Computed values

## gas-phase dissociative ionization e⁻ + GaEt3 → GaEt2⁺ + C2H5 + 2 e⁻
CCSD(T)//ωB97X-D3(BJ) results
remark: not checked against measurements
thermochemical threshold energy at 0 K: 8.88 eV

## F-atom loss on electron ionization of gaseous NiF3 (products: NiF2⁺ + F + 2 e⁻)
r²SCAN-D4//ωB97X-D3(BJ) results
remark: not checked against measurements
thermochemical threshold energy at 0 K: 14.18 eV

## gas-phase ion-pair formation e⁻ + InMe → In⁺ + CH3⁻ + e⁻
ωB97M-V//ωB97X-D3(BJ) results
remark: not checked against measurements
thermochemical threshold energy at 0 K: 7.93 eV

## gas-phase ion-pair formation e⁻ + Nb(vinyl)F4 → NbF4⁻ + C2H3⁺ + e⁻
B2GP-PLYP-D3(BJ)//ωB97X-D3(BJ) results
remark: not checked against measurements
thermochemical threshold energy at 0 K: 9.78 eV